DFT results

Ti$_{4}$Fe in I4/m, no. 87, +0.8% equibiaxial strain in (001)
functional: MACE-MPA-0 (machine-learned potential)
lowest optical phonon at the zone centre (negative if imaginary): 82.33 cm⁻¹

Pb$_{2}$MgCrO$_{6}$ in I4/m, no. 87
functional: DFT (PBEsol)
lowest optical phonon at the zone centre (negative if imaginary): -78.59 cm⁻¹

pyrite-type silicon dioxide in Pa$\bar{3}$, no. 205, 1.5 GPa
functional: HSE06 hybrid DFT
lowest optical phonon at the zone centre (negative if imaginary): 345.2 cm⁻¹

Hg$_{4}$SeTe$_{3}$ in R$\bar{3}$m, no. 166
functional: SevenNet-0 (machine-learned potential)
lowest optical phonon at the zone centre (negative if imaginary): -73.04 cm⁻¹

Be2ScWS3O3 in P1
functional: PET-OMAD-S (machine-learned potential)
lowest optical phonon at the zone centre (negative if imaginary): 98.18 cm⁻¹

V$_{3}$Cr$_{2}$W$_{7}$ in Immm, no. 71, +2.4% equibiaxial strain in (100)
functional: PET-OMAD-S (machine-learned potential)
lowest optical phonon at the zone centre (negative if imaginary): 110.5 cm⁻¹

AgTl4AlSe8 in P-42m
functional: optPBE-vdW
lowest optical phonon at the zone centre (negative if imaginary): 23.90 cm⁻¹

TiNiCo5 in P4/mmm
functional: r2SCAN meta-GGA
remark: doubtful
lowest optical phonon at the zone centre (negative if imaginary): 120.8 cm⁻¹

Si$_{4}$C$_{3}$Ge in Pmm2, no. 25
functional: HSE06 hybrid DFT
lowest optical phonon at the zone centre (negative if imaginary): 140.5 cm⁻¹

indium monosulfide in Pnnm, no. 58, -0.5% equibiaxial strain in (001)
functional: r2SCAN meta-GGA
lowest optical phonon at the zone centre (negative if imaginary): 40.56 cm⁻¹
mean electronic relative permittivity: 7.884
long-wavelength refractive index (mean over directions): 2.808

BaCaZnBi2 in Cmc21, +1.5% biaxial strain in the (001) plane, other dimensions held
functional: PET-OMAD-S+D3(BJ) (machine-learned potential)
lowest optical phonon at the zone centre (negative if imaginary): 39.55 cm⁻¹

Ti$_{2}$Sn$_{3}$C$_{5}$ in R3m, no. 160
functional: r2SCAN meta-GGA
lowest optical phonon at the zone centre (negative if imaginary): 69.33 cm⁻¹
mean lattice thermal conductivity at 300 K: 62.78 W/(m K)
lattice thermal conductivity across the c axis at 300 K: 81.75 W/(m K)
mean lattice thermal conductivity at 300 K with a single isotope of each element: 80.80 W/(m K)

CdI2-type nickel dioxide, uniaxially strained by -0.8% along [1$\bar{1}$00]
functional: HSE06+D3
lowest optical phonon at the zone centre (negative if imaginary): 575.2 cm⁻¹

TiIr in Pnma, no. 62
functional: PET-OMat-S (machine-learned potential)
lowest optical phonon at the zone centre (negative if imaginary): 74.11 cm⁻¹

Mo$_{4}$Al$_{3}$Pt in Cmm2, no. 35
functional: PET-OMat-S (machine-learned potential)
lowest optical phonon at the zone centre (negative if imaginary): -69.88 cm⁻¹

WZn7 in Fm-3m
functional: PET-OMat-S (machine-learned potential)
lowest optical phonon at the zone centre (negative if imaginary): 66.59 cm⁻¹